Q: What does Boltzmann equation in PET-MAD, on a structure that the potential relaxed and DFT didn't give for BeZn8As6 [P2_1, monoclinic] (temperature: 300)?
A: The mean lattice thermal conductivity at 300 K by the Boltzmann equation in a learned potential is 1.34 W/(m K), the lattice thermal conductivity in its best direction at 300 K by the Boltzmann equation in a learned potential is 1.44 W/(m K), the lattice thermal conductivity in its worst direction at 300 K by the Boltzmann equation in a learned potential is 1.23 W/(m K), the ratio of the best direction's lattice thermal conductivity to the worst's at 300 K by the Boltzmann equation in a learned potential is 1.17, the mean lattice thermal conductivity with one isotope of each element at 300 K by the Boltzmann equation in a learned potential is 1.34 W/(m K) and the mean width of the phonons, as a share of their frequency, at 300 K by the Boltzmann equation in a learned potential is 6.21 %.

Q: What does r2SCAN meta-GGA give for InTi3N2 [P63/mmc]?
A: The phonon-limited resistivity at 300 K along the best direction in r2SCAN, with any correction for spin-orbit coupling is 74.67 μΩ cm.

Task: estimate the HSE06+D3 result for Mg(OH)Br [P3m1, trigonal].
Answer: theoretical least direct gap 4.10 eV and density 3.69 g/cm³

Q: What does r2SCAN meta-GGA give for a (11-1) slab of CaGa2O4 [P2_1/c, monoclinic]?
A: The surface energy is 1.22 J/m².

Q: What does r2SCAN+rVV10 give for AgAuInAlTe4 [I-4]?
A: The density is 6.31 g/cm³, the energy above competing phases is 30 meV/atom and the cohesive energy is 3.24 eV/atom.

Q: What does r2SCAN meta-GGA give for Ca2YS3 [P-3m1, trigonal]?
A: The width of the clear window above the lowest plasmon is 1.90 eV, the width of the hyperbolic range of photon energy is 0.59 eV, the chroma C* is 35, the lightness L* is 30, the redness a* is 34 and the yellowness b* is -8.

Task: estimate the r2SCAN meta-GGA result for a (11-1) slab of CrNbO4 [P2/c, monoclinic].
Answer: surface energy 0.80 J/m²

Task: estimate the r2SCAN meta-GGA result for Ta3Os [P4/mmm, tetragonal].
Answer: net magnetic moment 0.00 μB per atom

Q: What does r2SCAN+rVV10 give for CsAu3Ga4 [P4/mmm, tetragonal]?
A: The volume is 23.6 Å³ per atom.

Q: What does Boltzmann equation in r2SCAN+U give for ZnNi3O4 [Pm-3m] (temperature: 300) (remark: without scattering by spins)?
A: The mean lattice thermal conductivity at 300 K by the Boltzmann equation in r2SCAN+U is 28.82 W/(m K), the lattice thermal conductivity in r2SCAN+U at 300 K in the worst direction is 28.8 W/(m K) and the ratio of the best direction's lattice thermal conductivity to the worst's at 300 K by the Boltzmann equation in r2SCAN+U is 1.00.

Task: estimate the HSE06 hybrid DFT result for Zn3CoS4 [P-43m, cubic] (temperature: 300) (remark: without scattering by spins).
Answer: lattice thermal conductivity in its best direction at 300 K by the Boltzmann equation in HSE06 36.59 W/(m K), mean lattice thermal conductivity with one isotope of each element at 300 K by the Boltzmann equation in HSE06 40.23 W/(m K), lattice thermal conductivity along a at 300 K by the Boltzmann equation in HSE06 36.59 W/(m K), lattice thermal conductivity along b at 300 K by the Boltzmann equation in HSE06 36.59 W/(m K) and lattice thermal conductivity along c at 300 K by the Boltzmann equation in HSE06 36.59 W/(m K)

Q: What does r2SCAN, from the Fermi surface give for LuY2Au6 [I4/mmm, tetragonal]?
A: The mean plasma frequency is 4.75 eV.

Q: What does r2SCAN meta-GGA give for SrMgZnN2 [C2/m, monoclinic]?
A: The density is 4.45 g/cm³, the energy above competing phases is 149 meV/atom and the cohesive energy is 3.46 eV/atom.

Task: estimate the r2SCAN meta-GGA result for Fe8Co3Ni [P-3m1, trigonal].
Answer: formation energy -0.09 eV per atom

Task: estimate the r2SCAN meta-GGA result for GaAl2BO6 [Pna21].
Answer: volume 8.6 Å³ per atom

Task: estimate the r2SCAN+U result for YCr(BO3)2 [R-3, rhombohedral] (remark: the magnetic order is undecided).
Answer: net magnetic moment 0.30 μB per atom